Computed values

α-strontium pyrophosphate was studied in r2SCAN meta-GGA, where its density ρ equals 3.65 g/cm³, its ΔE vs. competing phases equals -23 meV per atom and its cohesive energy of the solid equals 5.77 eV/atom. In experiments on Sr2P2O7 (α, Pna21), the density is 3.65 g/cm³ (X-ray).